{"formula": "Ta(CH3O)3N* → Ta(CH3O)2N* + CH3O* on the N-terminated ε-TaN(10-11) surface", "xc": "harmonic transition-state theory on rev-vdW-DF2", "remark": "this method missed its lab check on barriers", "log10 k_fwd (s⁻¹) at 200 °C": 7.4, "log10 k_fwd (s⁻¹) at 300 °C": 8.1, "log10 k_fwd (s⁻¹) at 400 °C": 8.7, "log₁₀(k_−1/s⁻¹), reverse step, per site with θ = 1 for each reacting adsorbate, T = 300 °C": 2.4}
{"formula": "H2O(ads) → OH(ads) + H(ads) on the Ru(10-11) surface", "xc": "harmonic transition-state theory on rev-vdW-DF2", "remark": "this method missed its lab check on barriers", "log10 k_fwd (s⁻¹) at 200 °C": 7.2, "log10 k_fwd (s⁻¹) at 300 °C": 8.0, "log10 k_fwd (s⁻¹) at 400 °C": 8.6, "log₁₀(k_−1/s⁻¹), reverse step, per site with θ = 1 for each reacting adsorbate, T = 300 °C": 1.2, "log10 of the reactive sticking coefficient at 300 °C": -1.6}
{"formula": "SiClI* → SiI* + Cl* on Si-terminated TiSi(210) (b < c < a)", "xc": "harmonic transition-state theory on RPBE//rev-vdW-DF2", "log10 k_fwd (s⁻¹) at 200 °C": 10.7, "log10 k_fwd (s⁻¹) at 300 °C": 11.1, "log10 k_fwd (s⁻¹) at 400 °C": 11.4, "log₁₀(k_−1/s⁻¹), reverse step, per site with θ = 1 for each reacting adsorbate, T = 300 °C": 10.7}
{"formula": "reaction AlCpCl2* → AlCpCl* + Cl* on Al-terminated γ-TiAl(110)", "xc": "harmonic transition-state theory on rev-vdW-DF2", "remark": "this method missed its lab check on barriers", "log10 k_fwd (s⁻¹) at 200 °C": 11.4, "log10 k_fwd (s⁻¹) at 300 °C": 11.7, "log10 k_fwd (s⁻¹) at 400 °C": 11.8, "log₁₀(k_−1/s⁻¹), reverse step, per site with θ = 1 for each reacting adsorbate, T = 300 °C": 12.4, "log10 of the reactive sticking coefficient at 300 °C": 0.0}
{"formula": "elementary step cyclo[C(CH)CHCHCHCH]* + O* -> cyclo[C(C)CHCHCHCH]* + OH* on the Ir(111) surface", "xc": "harmonic transition-state theory on rev-vdW-DF2", "remark": "this method missed its lab check on barriers", "log10 of the forward reaction rate per site in s⁻¹ at unit coverages and 200 °C": 0.3, "log10 of the forward reaction rate per site in s⁻¹ at unit coverages and 300 °C": 2.6, "log10 of the forward reaction rate per site in s⁻¹ at unit coverages and 400 °C": 4.2, "log₁₀(k_−1/s⁻¹), reverse step, per site with θ = 1 for each reacting adsorbate, T = 300 °C": 4.8}
{"formula": "CF4(ads) → CF3(ads) + F(ads) on the Cu(111) surface", "xc": "harmonic transition-state theory on rev-vdW-DF2", "remark": "this method missed its lab check on barriers", "log10 k_fwd (s⁻¹) at 200 °C": -5.1, "log10 k_fwd (s⁻¹) at 300 °C": -1.8, "log10 k_fwd (s⁻¹) at 400 °C": 0.5, "log₁₀(k_−1/s⁻¹), reverse step, per site with θ = 1 for each reacting adsorbate, T = 300 °C": -0.1, "log10 of the reactive sticking coefficient at 300 °C": -15.5}
{"formula": "reaction Rh(acac)(cod)* → Rh(acac)* + cod* on Rh(111) precovered with 10.2 Si per nm²", "case": "1.57 nm² cell, acac: acetylacetonate, cod: 1,5-cyclooctadiene", "xc": "harmonic transition-state theory on r²SCAN+rVV10//rev-vdW-DF2", "remark": "the same calculation in rev-vdW-DF2 missed its lab check on clean surfaces' barriers; a bond is so stretched that an adsorbate may be little more than its pieces; an adsorbed state may be short-lived; the barrier may be far too high, as the path may not begin at the reactant's lowest pose; the surface itself rearranges; only an estimate, as no saddle converged; the slab's lower magnetic state isn't used; may be too fast, as any rise to the separated fragments isn't counted", "log10 k_fwd (s⁻¹) at 200 °C": -5.6, "log10 k_fwd (s⁻¹) at 300 °C": -2.2, "log10 k_fwd (s⁻¹) at 400 °C": 0.1}
{"formula": "SiF2I* dissociation to SiF2* + I* over the hexagonal MoSi2(10-11) surface with Si termination", "xc": "harmonic transition-state theory on RPBE//rev-vdW-DF2", "remark": "the surface itself rearranges", "log10 k_fwd (s⁻¹) at 200 °C": 8.4, "log10 k_fwd (s⁻¹) at 300 °C": 9.1, "log10 k_fwd (s⁻¹) at 400 °C": 9.6, "log₁₀(k_−1/s⁻¹), reverse step, per site with θ = 1 for each reacting adsorbate, T = 300 °C": 4.6}
{"formula": "*CH3CH2CH2CH2 → *CH3CH2CH2CH + *H on RuAl(100) (Al-terminated)", "xc": "harmonic transition-state theory on rev-vdW-DF2", "remark": "this method missed its lab check on barriers", "log10 k_fwd (s⁻¹) at 200 °C": -5.3, "log10 k_fwd (s⁻¹) at 300 °C": -2.1, "log10 k_fwd (s⁻¹) at 400 °C": 0.2, "log₁₀(k_−1/s⁻¹), reverse step, per site with θ = 1 for each reacting adsorbate, T = 300 °C": 4.2}
{"formula": "MoOF4(ads) → MoF4(ads) + O(ads) on the Mo(111) surface", "xc": "harmonic transition-state theory on optB88-vdW//rev-vdW-DF2", "remark": "the same calculation in rev-vdW-DF2 missed its lab check on barriers; it probably has a faster way to split; a reactant or product has no intact minimum; further bonds break past the saddle", "log10 k_fwd (s⁻¹) at 200 °C": 5.2, "log10 k_fwd (s⁻¹) at 300 °C": 6.6, "log10 k_fwd (s⁻¹) at 400 °C": 7.6, "log10 of the reactive sticking coefficient at 300 °C": 0.0}
{"formula": "step in which adsorbed Al(CH3)2Cl and adsorbed IrCl(CO)3 react to give adsorbed Al(CH3)2Cl2 and adsorbed Ir(CO)3 on Al/Ir-terminated IrAl(110)", "xc": "harmonic transition-state theory on r²SCAN+rVV10//rev-vdW-DF2", "remark": "the same calculation in rev-vdW-DF2 missed its lab check on barriers; only an estimate, as no saddle converged; further bonds break past the saddle", "log10 of the forward reaction rate per site in s⁻¹ at unit coverages and 200 °C": -2.6, "log10 of the forward reaction rate per site in s⁻¹ at unit coverages and 300 °C": 0.0, "log10 of the forward reaction rate per site in s⁻¹ at unit coverages and 400 °C": 1.8, "log₁₀(k_−1/s⁻¹), reverse step, per site with θ = 1 for each reacting adsorbate, T = 300 °C": -0.6}
{"formula": "AlH* → Al* + H* step on the (110) surface of RhAl with mixed Al/Rh termination", "xc": "harmonic transition-state theory on r²SCAN+rVV10//rev-vdW-DF2", "remark": "the same calculation in rev-vdW-DF2 missed its lab check on barriers", "log10 k_fwd (s⁻¹) at 200 °C": 9.5, "log10 k_fwd (s⁻¹) at 300 °C": 10.2, "log10 k_fwd (s⁻¹) at 400 °C": 10.6, "log₁₀(k_−1/s⁻¹), reverse step, per site with θ = 1 for each reacting adsorbate, T = 300 °C": 9.9}
{"formula": "cleavage of cyclo[CH(SiI3)CHCHCHCH]* to give C5H5* and SiI3* over Si-terminated IrSi(011) (unit cell with b < a < c)", "xc": "harmonic transition-state theory on r²SCAN+rVV10//rev-vdW-DF2", "remark": "the same calculation in rev-vdW-DF2 missed its lab check on barriers", "log10 k_fwd (s⁻¹) at 200 °C": 0.0, "log10 k_fwd (s⁻¹) at 300 °C": 2.6, "log10 k_fwd (s⁻¹) at 400 °C": 4.4, "log₁₀(k_−1/s⁻¹), reverse step, per site with θ = 1 for each reacting adsorbate, T = 300 °C": -8.6, "log10 of the reactive sticking coefficient at 300 °C": 0.0}
{"formula": "formation of C* and OH* from CH* and O* on the Pt(111) facet", "xc": "harmonic transition-state theory on RPBE//rev-vdW-DF2", "log10 of the forward reaction rate per site in s⁻¹ at unit coverages and 200 °C": -6.6, "log10 of the forward reaction rate per site in s⁻¹ at unit coverages and 300 °C": -3.1, "log10 of the forward reaction rate per site in s⁻¹ at unit coverages and 400 °C": -0.6, "log₁₀(k_−1/s⁻¹), reverse step, per site with θ = 1 for each reacting adsorbate, T = 300 °C": 1.1}
{"formula": "reaction Ti(CH3CH(CH3)O)4(NH3)* → Ti(CH3CH(CH3)O)4* + NH3* on N/Ti-terminated TiN(100)", "xc": "harmonic transition-state theory on RPBE//rev-vdW-DF2", "remark": "no saddle was found on the path", "log10 k_fwd (s⁻¹) at 200 °C": 13.0, "log10 k_fwd (s⁻¹) at 300 °C": 13.1, "log10 k_fwd (s⁻¹) at 400 °C": 13.1, "log₁₀(k_−1/s⁻¹), reverse step, per site with θ = 1 for each reacting adsorbate, T = 300 °C": 6.5}
{"formula": "reaction Ni(Me-amd)* + O* → Ni* + CH3NC(CH3)(O)NCH3* on Ni(111)", "case": "Me-amd: N,N'-dimethylacetamidinate", "xc": "harmonic transition-state theory on optB88-vdW//rev-vdW-DF2", "remark": "the same calculation in rev-vdW-DF2 missed its lab check on barriers", "log10 of the forward reaction rate per site in s⁻¹ at unit coverages and 200 °C": -8.7, "log10 of the forward reaction rate per site in s⁻¹ at unit coverages and 300 °C": -5.0, "log10 of the forward reaction rate per site in s⁻¹ at unit coverages and 400 °C": -2.4, "log₁₀(k_−1/s⁻¹), reverse step, per site with θ = 1 for each reacting adsorbate, T = 300 °C": 9.2}
{"formula": "surface reaction W(CH3)Cl4_ads → WCl4_ads + CH3_ads over W(110)", "xc": "harmonic transition-state theory on rev-vdW-DF2", "remark": "this method missed its lab check on barriers", "log10 k_fwd (s⁻¹) at 200 °C": 8.8, "log10 k_fwd (s⁻¹) at 300 °C": 9.5, "log10 k_fwd (s⁻¹) at 400 °C": 10.0, "log₁₀(k_−1/s⁻¹), reverse step, per site with θ = 1 for each reacting adsorbate, T = 300 °C": 3.8}
{"formula": "dissociation of adsorbed SiCl2F2 into adsorbed SiCl2F and adsorbed F on the Si-terminated (021) surface of C49-TiSi2 (indexed with a < c < b)", "xc": "harmonic transition-state theory on optB88-vdW//rev-vdW-DF2", "remark": "the same calculation in rev-vdW-DF2 missed its lab check on barriers", "log10 k_fwd (s⁻¹) at 200 °C": 3.2, "log10 k_fwd (s⁻¹) at 300 °C": 4.8, "log10 k_fwd (s⁻¹) at 400 °C": 5.9, "log₁₀(k_−1/s⁻¹), reverse step, per site with θ = 1 for each reacting adsorbate, T = 300 °C": 0.7, "log10 of the reactive sticking coefficient at 300 °C": -8.3}
{"formula": "reaction SiC* → C* + Si* on Si-terminated CoSi2(111)", "xc": "harmonic transition-state theory on rev-vdW-DF2", "remark": "this method missed its lab check on barriers", "log10 k_fwd (s⁻¹) at 200 °C": 2.0, "log10 k_fwd (s⁻¹) at 300 °C": 3.9, "log10 k_fwd (s⁻¹) at 400 °C": 5.2}
{"formula": "the reaction HI* + O* → OH* + I* on Al-terminated θ-CuAl2(001)", "xc": "harmonic transition-state theory on RPBE//rev-vdW-DF2", "log10 of the forward reaction rate per site in s⁻¹ at unit coverages and 200 °C": 10.8, "log10 of the forward reaction rate per site in s⁻¹ at unit coverages and 300 °C": 11.0, "log10 of the forward reaction rate per site in s⁻¹ at unit coverages and 400 °C": 11.1}
{"formula": "*CH3F → *CH3 + *F on Al3Ti(110) (Al-terminated)", "xc": "harmonic transition-state theory on rev-vdW-DF2", "remark": "this method missed its lab check on barriers", "log10 k_fwd (s⁻¹) at 200 °C": 7.9, "log10 k_fwd (s⁻¹) at 300 °C": 8.8, "log10 k_fwd (s⁻¹) at 400 °C": 9.4, "log₁₀(k_−1/s⁻¹), reverse step, per site with θ = 1 for each reacting adsorbate, T = 300 °C": -7.7, "log10 of the reactive sticking coefficient at 300 °C": -3.8}
{"formula": "CH3CH(CH2)CH3 detachment step on Al–Co-terminated CoAl(110) (AlCp(CH3CH(CH2)CH3)2* → AlCp(CH3CH(CH2)CH3)* + CH3CH(CH2)CH3*)", "xc": "harmonic transition-state theory on r²SCAN+rVV10//rev-vdW-DF2", "remark": "the same calculation in rev-vdW-DF2 missed its lab check on barriers; the slab's lower magnetic state isn't used", "log10 k_fwd (s⁻¹) at 200 °C": 8.4, "log10 k_fwd (s⁻¹) at 300 °C": 9.2, "log10 k_fwd (s⁻¹) at 400 °C": 9.7, "log10 of the reactive sticking coefficient at 300 °C": 0.0}
{"formula": "scission of SiClCH3* into SiCH3* and Cl* on the (100) face of the δ phase of Ni2Si terminated by Ni (axes b < a < c)", "xc": "harmonic transition-state theory on RPBE//rev-vdW-DF2", "log10 k_fwd (s⁻¹) at 200 °C": 12.0, "log10 k_fwd (s⁻¹) at 300 °C": 12.1, "log10 k_fwd (s⁻¹) at 400 °C": 12.2, "log₁₀(k_−1/s⁻¹), reverse step, per site with θ = 1 for each reacting adsorbate, T = 300 °C": 10.2}
{"formula": "dissociation of adsorbed Hf(NH)Cl into adsorbed HfNCl and H on the Hf/N-terminated HfN(100) surface", "xc": "harmonic transition-state theory on r²SCAN+rVV10//rev-vdW-DF2", "remark": "the same calculation in rev-vdW-DF2 missed its lab check on barriers; the program warned about an electronic state; the barrier may be too low, as DFT didn't follow the whole path", "log10 k_fwd (s⁻¹) at 200 °C": 1.6, "log10 k_fwd (s⁻¹) at 300 °C": 3.6, "log10 k_fwd (s⁻¹) at 400 °C": 5.0, "log₁₀(k_−1/s⁻¹), reverse step, per site with θ = 1 for each reacting adsorbate, T = 300 °C": 5.2}